Q: What does r²SCAN give for the (110) surface of Re5Al3 [P4/mmm]?
A: The surface energy is 2.53 J m-2.

Q: What does r²SCAN give for the (011) surface of SrCu4Zn2 [Pnma]?
A: The surface energy is 0.87 J m-2.

Q: What does r²SCAN give for the (210) face of ordered BeTe0.5Se0.5 [Pna21]?
A: The surface energy is 0.42 J m-2.

Q: What does r²SCAN give for the (11-23) face of CrAl3S6 [R3] (remark: may be polar)?
A: The surface energy is 0.62 J m-2.

Task: estimate the r²SCAN+rVV10 result for the (01-11) surface of Ca2MgTe3 [P-3m1].
Answer: surface energy 0.57 J m-2

Q: What does r²SCAN+rVV10 give for the (01-12) face of AgTe4 [R-3m]?
A: The surface energy is 0.44 J m-2.

Task: estimate the r²SCAN+rVV10 result for the (112) face of NbTlI3Br2Cl [P1].
Answer: surface energy 0.15 J m-2

Q: What does r²SCAN+rVV10 give for the (101) surface of CsGaSb4 [Pnma]?
A: The surface energy is 0.54 J m-2.

Q: What does r²SCAN give for the (010) surface of CuPt3BS5 [P2221]?
A: The surface energy is 0.69 J m-2.

Task: estimate the r²SCAN result for the (101) face of Ga2Zn9Na [I41/amd].
Answer: surface energy 0.80 J m-2

Task: estimate the r²SCAN result for the (111) surface of Mg2AuGa8 [P4/mmm].
Answer: surface energy 0.57 J m-2

Task: estimate the r²SCAN+D4 result for the (01-12) face of Ag4Li2Te3 [P-3m1].
Answer: surface energy 0.33 J m-2

Task: estimate the r²SCAN result for the (010) face of Sc4Sb3Se [Cmmm].
Answer: surface energy 0.56 J m-2

Q: What does r²SCAN give for the (0001) face of As2Te2O9 [R-3c]?
A: The surface energy is 0.50 J m-2.

Q: What does r²SCAN+rVV10 give for the (0001) face of HfAlTe3 [R-3]?
A: The surface energy is 0.16 J m-2.

Q: What does r²SCAN+rVV10 give for the (001) face of trifluoramine [Pnma]?
A: The surface energy is 0.11 J m-2.

Task: estimate the r²SCAN result for the (101) surface of MoPt2 [Immm].
Answer: surface energy 2.14 J m-2

Q: What does r²SCAN give for the (210) surface of Cs3Al3OSe5 [P-1]?
A: The surface energy is 0.19 J m-2.

Task: estimate the r²SCAN result for the (100) surface of Be2GeO4 [P21/c].
Answer: surface energy 0.66 J m-2

Task: estimate the r²SCAN result for the (001) face of Cd3Li2GeTe3Se3 [P1].
Answer: surface energy 0.27 J m-2

Q: What does r²SCAN give for the (11-21) surface of LiGa2 [P6222]?
A: The surface energy is 0.45 J m-2.

Q: What does r²SCAN+rVV10 give for the (310) face of BiCs3Te3 [P213] (remark: perhaps lowered by a distortion)?
A: The surface energy is 0.26 J m-2.

Task: estimate the r²SCAN result for the (100) face of TiMn2Ge [Fm-3m].
Answer: surface energy 1.50 J m-2

Task: estimate the r²SCAN+rVV10 result for the (0001) face of K2CsP [P-3m1].
Answer: surface energy 0.17 J m-2

Task: estimate the r²SCAN result for the (103) face of TaHfPS [Imm2].
Answer: surface energy 1.91 J m-2

Task: estimate the r²SCAN+rVV10 result for the (10-1) face of VRbCl6 [C2/c].
Answer: surface energy 0.17 J m-2

Q: What does r²SCAN give for the (331) face of ReMo2W [Fm-3m]?
A: The surface energy is 3.33 J m-2.

Task: estimate the r²SCAN result for the (1-20) face of Hf3Tb4O12 [P-1].
Answer: surface energy 1.17 J m-2

Q: What does r²SCAN give for the (010) face of PdAg2O3 [Cm]?
A: The surface energy is 1.10 J m-2.

Q: What does r²SCAN give for the (130) face of PtAg2O3 [Cm] (remark: may be polar)?
A: The surface energy is 0.93 J m-2.

Task: estimate the r²SCAN+rVV10 result for the (001) surface of BaTaVO6 [Pmc21] (remark: may be polar).
Answer: surface energy 0.96 J m-2

Task: estimate the r²SCAN result for the (111) face of monoclinic hafnium(IV) oxide [P21/c].
Answer: surface energy 1.47 J m-2